DFT results

* reaction Ru(PhEt)(chd)* + O* → Ru(cyclo[CH2CHCHCHCHCH])(PhEt)* + OH* on Ru(0001), PhEt: ethylbenzene, chd: 1,3-cyclohexadiene: r2SCAN+rVV10//rev-vdW-DF2 (remark: the same calculation in rev-vdW-DF2 missed its lab check) E$_{act}$ vs. separately adsorbed reactants 2.18 eV
* Langmuir–Hinshelwood step Al(CH$_{3}$)$_{3}$Cl* + MoCl$_{4}$* → Al(CH$_{3}$)$_{2}$Cl* + Mo(CH$_{3}$)Cl$_{4}$* on Mo(321): optB88-vdW//rev-vdW-DF2 (remark: the same calculation in rev-vdW-DF2 missed its lab check; the barrier may be far too high, as the path may not begin at the reactant's lowest pose; only an estimate, as no saddle converged; further bonds break past the saddle) E$_{act}$ vs. separately adsorbed reactants 1.46 eV
* surface step CH$_{3}$OH* + Cl* → CH$_{3}$O* + HCl* on an Rh(111) slab carrying 6.0 preadsorbed Cl atoms per nm², simulation cell of 1.01 nm² in the surface plane: RPBE//rev-vdW-DF2 E$_{act}$ vs. separately adsorbed reactants 1.48 eV, E$_{TS}$ − E(separately adsorbed products) 0.32 eV
* *CCHCH$_{2}$CHC + *O → *CCHCHCHC + *OH on Ir(111): RPBE//rev-vdW-DF2 (remark: a much lower path may exist) E$_{act}$ vs. separately adsorbed reactants 1.26 eV
* *CH$_{2}$CHCH$_{2}$O + *O → *CHCHCH$_{2}$O + *OH on Co(0001): RPBE//rev-vdW-DF2 E$_{act}$ vs. separately adsorbed reactants 1.23 eV
* the reaction MoOCl4* + SiH3* → MoOCl3* + SiH3Cl* on Si-terminated tetragonal MoSi2(112): RPBE//rev-vdW-DF2 (remark: the surface itself rearranges; the path may rise further; only an estimate, as no saddle converged) E$_{act}$ vs. separately adsorbed reactants 0.71 eV
* the reaction CH2C(O)CHO* + O* → CH2C(O)CO* + OH* on Cu(111): RPBE//rev-vdW-DF2 E$_{act}$ vs. separately adsorbed reactants 1.28 eV